(11$\bar{2}$0) rhombohedral Ba$_{3}$GdInS$_{6}$ surface in R$\bar{3}$c, top layer 2 Ba, then 2 S | r2SCAN+rVV10 | change in distance of the outermost Ba atoms from the slab midplane on relaxation -0.32 angstrom
Fe2(SeO3)3 in P63/m, (10-10) surface, ending in O over Se and 2 O | r2SCAN+U | change in distance of the outermost O atoms from the slab midplane on relaxation -0.33 angstrom
(010) orthorhombic Mo$_{2}$Ir$_{3}$B$_{5}$ surface in Imm2, top layer half a layer of IrB, then Ir | r²SCAN | change in distance of the outermost Ir atoms from the slab midplane on relaxation -0.14 angstrom | change in distance of the outermost B atoms from the slab midplane on relaxation -0.33 angstrom
(0001) hexagonal SrYPd$_{4}$In$_{2}$ surface in P$\bar{6}$m2, top layer half a layer of Sr, then Pd | r²SCAN | change in distance of the outermost Sr atoms from the slab midplane on relaxation -0.21 angstrom
(100) tetragonal BaAgSF surface in P4/nmm, top layer BaAgSF, then BaAgSF | r²SCAN | change in distance of the outermost Ba atoms from the slab midplane on relaxation -0.15 angstrom | change in distance of the outermost F atoms from the slab midplane on relaxation 0.13 angstrom | change in distance of the outermost S atoms from the slab midplane on relaxation 0.01 angstrom | change in distance of the outermost Ag atoms from the slab midplane on relaxation -0.36 angstrom
topaz (Al$_{2}$SiO$_{4}$F$_{2}$), (100) facet, top layer half a layer of O$_{2}$F$_{4}$, then 2 Al | r²SCAN | change in distance of the outermost O atoms from the slab midplane on relaxation -0.26 angstrom | change in distance of the outermost F atoms from the slab midplane on relaxation 0.33 angstrom
(111) cubic cesium surface in Fm$\bar{3}$m, top layer Cs, then Cs | r²SCAN | change in distance of the outermost Cs atoms from the slab midplane on relaxation 0.00 angstrom
(31$\bar{1}$) monoclinic Y$_{2}$MgMnO$_{6}$ surface in C2/m, top layer 2 O, then O | r2SCAN+U | change in distance of the outermost O atoms from the slab midplane on relaxation -0.13 angstrom